Computed values

Fe2P-type Pt2Ge
functional: r²SCAN
elongation ratio of the Wulff shape: 1
Wulff shape flatness: 1.11
fraction of the Wulff shape covered by the predominant {hkl} family: 42.5 %
average surface energy of the equilibrium crystal shape: 1.26 J/m²
E_f of a 5 nm nanoparticle: -0.207 eV per atom
equilibrium morphology sphericity: 0.96

Ti2NiB2 (Cmmm)
functional: r²SCAN
elongation ratio of the Wulff shape: 1.04
Wulff shape flatness: 1.07
fraction of the Wulff shape covered by the predominant {hkl} family: 37 %
average surface energy of the equilibrium crystal shape: 2.788 J/m²
E_f of a 5 nm nanoparticle: -0.573 eV per atom
equilibrium morphology sphericity: 0.94

orthorhombic KHf2Te6 (Amm2, orthorhombic)
functional: r2SCAN+rVV10
elongation ratio of the Wulff shape: 1.99
Wulff shape flatness: 1.3
fraction of the Wulff shape covered by the predominant {hkl} family: 55 %
average surface energy of the equilibrium crystal shape: 0.354 J/m²
E_f of a 5 nm nanoparticle: -0.775 eV per atom
equilibrium morphology sphericity: 0.85

Si-I
functional: r2SCAN+rVV10
elongation ratio of the Wulff shape: 1
Wulff shape flatness: 1
fraction of the Wulff shape covered by the predominant {hkl} family: 44 %
average surface energy of the equilibrium crystal shape: 1.735 J/m²
E_f of a 5 nm nanoparticle: 0.267 eV per atom
equilibrium morphology sphericity: 0.97
measured: surface energy 1.24 J/m² (single crystal, solid-vapour)

tetragonal Hf3Se2 (I4/mmm, tetragonal)
functional: r²SCAN
elongation ratio of the Wulff shape: 1
Wulff shape flatness: 15.654
fraction of the Wulff shape covered by the predominant {hkl} family: 89 %
average surface energy of the equilibrium crystal shape: 0.21 J/m²
equilibrium morphology sphericity: 0.35

monoclinic LiInSi2O6 (C2/c, monoclinic)
functional: r²SCAN
elongation ratio of the Wulff shape: 1.45
Wulff shape flatness: 1.01
fraction of the Wulff shape covered by the predominant {hkl} family: 55 %
average surface energy of the equilibrium crystal shape: 1.167 J/m²
E_f of a 5 nm nanoparticle: -2.544 eV per atom
equilibrium morphology sphericity: 0.88

D019 Fe3Ga (P63/mmc)
functional: r²SCAN
elongation ratio of the Wulff shape: 1.11
Wulff shape flatness: 1
fraction of the Wulff shape covered by the predominant {hkl} family: 34 %
average surface energy of the equilibrium crystal shape: 1.888 J/m²
E_f of a 5 nm nanoparticle: 0.095 eV per atom
equilibrium morphology sphericity: 0.95

ZnSnSb2 (I-42d)
functional: r2SCAN+rVV10
elongation ratio of the Wulff shape: 1.01
Wulff shape flatness: 1
fraction of the Wulff shape covered by the predominant {hkl} family: 42 %
average surface energy of the equilibrium crystal shape: 0.68 J/m²
E_f of a 5 nm nanoparticle: 0.079 eV per atom
equilibrium morphology sphericity: 0.97

tetragonal ThW2Si2C (P4/mmm, tetragonal)
functional: r²SCAN
elongation ratio of the Wulff shape: 1
Wulff shape flatness: 1.21
fraction of the Wulff shape covered by the predominant {hkl} family: 33 %
average surface energy of the equilibrium crystal shape: 2.03 J/m²
E_f of a 5 nm nanoparticle: -0.189 eV per atom
equilibrium morphology sphericity: 0.96

Li2NbO3 (Immm)
functional: r²SCAN
elongation ratio of the Wulff shape: 1.22
Wulff shape flatness: 1.094
fraction of the Wulff shape covered by the predominant {hkl} family: 40 %
average surface energy of the equilibrium crystal shape: 0.96 J/m²
E_f of a 5 nm nanoparticle: -2.463 eV per atom
equilibrium morphology sphericity: 0.87

tetragonal BaLaSn (I4/mmm, tetragonal)
functional: r2SCAN+rVV10
elongation ratio of the Wulff shape: 1
Wulff shape flatness: 1.592
fraction of the Wulff shape covered by the predominant {hkl} family: 39 %
average surface energy of the equilibrium crystal shape: 0.62 J/m²
E_f of a 5 nm nanoparticle: -0.527 eV per atom
equilibrium morphology sphericity: 0.89

rhombohedral Ti3WC4 (R-3m, rhombohedral)
functional: r²SCAN
elongation ratio of the Wulff shape: 1
Wulff shape flatness: 1
fraction of the Wulff shape covered by the predominant {hkl} family: 100 %
average surface energy of the equilibrium crystal shape: 1.599 J/m²
E_f of a 5 nm nanoparticle: -0.598 eV per atom
equilibrium morphology sphericity: 0.81

orthorhombic TaFeSi (Pnma, orthorhombic)
functional: r2SCAN+rVV10
elongation ratio of the Wulff shape: 1.03
Wulff shape flatness: 1.05
fraction of the Wulff shape covered by the predominant {hkl} family: 36 %
average surface energy of the equilibrium crystal shape: 2.771 J/m²
E_f of a 5 nm nanoparticle: -0.244 eV per atom
equilibrium morphology sphericity: 0.94

TaNiSi (Pnma)
functional: r²SCAN
elongation ratio of the Wulff shape: 1.03
Wulff shape flatness: 1.01
fraction of the Wulff shape covered by the predominant {hkl} family: 33 %
average surface energy of the equilibrium crystal shape: 2.587 J/m²
E_f of a 5 nm nanoparticle: -0.445 eV per atom
equilibrium morphology sphericity: 0.95

triclinic CaSi2O5 (P-1, triclinic)
functional: r2SCAN+rVV10
elongation ratio of the Wulff shape: 1.12
Wulff shape flatness: 1.16
fraction of the Wulff shape covered by the predominant {hkl} family: 21 %
average surface energy of the equilibrium crystal shape: 1.34 J/m²
E_f of a 5 nm nanoparticle: -3.071 eV per atom
equilibrium morphology sphericity: 0.911

hexagonal Y4GeN3 (P63/mmc, hexagonal)
functional: r²SCAN
elongation ratio of the Wulff shape: 1.17
Wulff shape flatness: 1
fraction of the Wulff shape covered by the predominant {hkl} family: 51 %
average surface energy of the equilibrium crystal shape: 1.572 J/m²
E_f of a 5 nm nanoparticle: -1.428 eV per atom
equilibrium morphology sphericity: 0.94

trigonal BaMgO2 (P3121, trigonal)
functional: r²SCAN
elongation ratio of the Wulff shape: 1.002
Wulff shape flatness: 1
fraction of the Wulff shape covered by the predominant {hkl} family: 31 %
average surface energy of the equilibrium crystal shape: 1.07 J/m²
E_f of a 5 nm nanoparticle: -2.671 eV per atom
equilibrium morphology sphericity: 0.97

orthorhombic BiGaO4 (Cmmm, orthorhombic)
functional: r²SCAN
remark: with most of the surface rearranged
elongation ratio of the Wulff shape: 1.15
Wulff shape flatness: 1.248
fraction of the Wulff shape covered by the predominant {hkl} family: 74 %
average surface energy of the equilibrium crystal shape: 0.67 J/m²
E_f of a 5 nm nanoparticle: -1.282 eV per atom
equilibrium morphology sphericity: 0.86

CaGeN (P4/nmm)
functional: r2SCAN+rVV10
elongation ratio of the Wulff shape: 1.434
Wulff shape flatness: 1
fraction of the Wulff shape covered by the predominant {hkl} family: 54 %
average surface energy of the equilibrium crystal shape: 0.85 J/m²
E_f of a 5 nm nanoparticle: -0.722 eV per atom
equilibrium morphology sphericity: 0.87

ZrSiO4 (I41/amd)
functional: r²SCAN
elongation ratio of the Wulff shape: 1.44
Wulff shape flatness: 1
fraction of the Wulff shape covered by the predominant {hkl} family: 54 %
average surface energy of the equilibrium crystal shape: 1.313 J/m²
E_f of a 5 nm nanoparticle: -3.301 eV per atom
equilibrium morphology sphericity: 0.89

orthorhombic Y2Pd3Al5 (Ibam, orthorhombic)
functional: r²SCAN
elongation ratio of the Wulff shape: 1.02
Wulff shape flatness: 1.06
fraction of the Wulff shape covered by the predominant {hkl} family: 21 %
average surface energy of the equilibrium crystal shape: 1.484 J/m²
E_f of a 5 nm nanoparticle: -0.621 eV per atom
equilibrium morphology sphericity: 0.96

monoclinic Na2ZnP2O7 (P21/c, monoclinic)
functional: r²SCAN
remark: with most of the surface rearranged
elongation ratio of the Wulff shape: 1.56
Wulff shape flatness: 1.06
fraction of the Wulff shape covered by the predominant {hkl} family: 52 %
average surface energy of the equilibrium crystal shape: 0.492 J/m²
E_f of a 5 nm nanoparticle: -2.257 eV per atom
equilibrium morphology sphericity: 0.88

tetragonal CsRhP (P4/nmm, tetragonal)
functional: vdW-DF3-opt2
elongation ratio of the Wulff shape: 1
Wulff shape flatness: 3.75
fraction of the Wulff shape covered by the predominant {hkl} family: 61 %
average surface energy of the equilibrium crystal shape: 0.27 J/m²
E_f of a 5 nm nanoparticle: -0.563 eV per atom

D019 Ti3In
functional: r²SCAN
elongation ratio of the Wulff shape: 1.06
Wulff shape flatness: 1
fraction of the Wulff shape covered by the predominant {hkl} family: 47 %
average surface energy of the equilibrium crystal shape: 1.864 J/m²
E_f of a 5 nm nanoparticle: 0.086 eV per atom
equilibrium morphology sphericity: 0.95

orthorhombic Cs2K5Au3 (Cmc21, orthorhombic)
functional: r2SCAN+rVV10
elongation ratio of the Wulff shape: 1.15
Wulff shape flatness: 1.174
equilibrium morphology sphericity: 0.95

monoclinic Ag2CO3 (P21/m, monoclinic)
functional: r²SCAN
elongation ratio of the Wulff shape: 1.39
Wulff shape flatness: 2.47
fraction of the Wulff shape covered by the predominant {hkl} family: 46 %
average surface energy of the equilibrium crystal shape: 0.355 J/m²
E_f of a 5 nm nanoparticle: -0.806 eV per atom
equilibrium morphology sphericity: 0.75

orthorhombic HgBiAs (Aem2, orthorhombic)
functional: r2SCAN+rVV10
elongation ratio of the Wulff shape: 1.16
Wulff shape flatness: 1.014
fraction of the Wulff shape covered by the predominant {hkl} family: 20 %
average surface energy of the equilibrium crystal shape: 0.51 J/m²
E_f of a 5 nm nanoparticle: 0.112 eV per atom
equilibrium morphology sphericity: 0.94

orthorhombic Rb5YO4 (Pmmn, orthorhombic)
functional: r²SCAN
elongation ratio of the Wulff shape: 1
Wulff shape flatness: 1.49
fraction of the Wulff shape covered by the predominant {hkl} family: 43 %
average surface energy of the equilibrium crystal shape: 0.31 J/m²
E_f of a 5 nm nanoparticle: -1.742 eV per atom
equilibrium morphology sphericity: 0.88

trigonal ZnGeTeO6 (P312, trigonal)
functional: r²SCAN
remark: with most of the surface rearranged
elongation ratio of the Wulff shape: 1
Wulff shape flatness: 2.16
fraction of the Wulff shape covered by the predominant {hkl} family: 37 %
average surface energy of the equilibrium crystal shape: 0.99 J/m²
E_f of a 5 nm nanoparticle: -1.341 eV per atom
equilibrium morphology sphericity: 0.868

GdGaO3 (Pnma)
functional: r²SCAN
elongation ratio of the Wulff shape: 1.07
Wulff shape flatness: 1
fraction of the Wulff shape covered by the predominant {hkl} family: 57 %
average surface energy of the equilibrium crystal shape: 1.416 J/m²
E_f of a 5 nm nanoparticle: -2.811 eV per atom
equilibrium morphology sphericity: 0.93

orthorhombic TlAgSe (Pnma, orthorhombic)
functional: r2SCAN+rVV10
elongation ratio of the Wulff shape: 1.03
Wulff shape flatness: 1.1
fraction of the Wulff shape covered by the predominant {hkl} family: 29 %
average surface energy of the equilibrium crystal shape: 0.46 J/m²
E_f of a 5 nm nanoparticle: -0.215 eV per atom
equilibrium morphology sphericity: 0.95

B2 PdCu (Pm-3m, cubic)
functional: r²SCAN
elongation ratio of the Wulff shape: 1
Wulff shape flatness: 1
average surface energy of the equilibrium crystal shape: 1.701 J/m²
E_f of a 5 nm nanoparticle: 0.054 eV per atom
equilibrium morphology sphericity: 0.95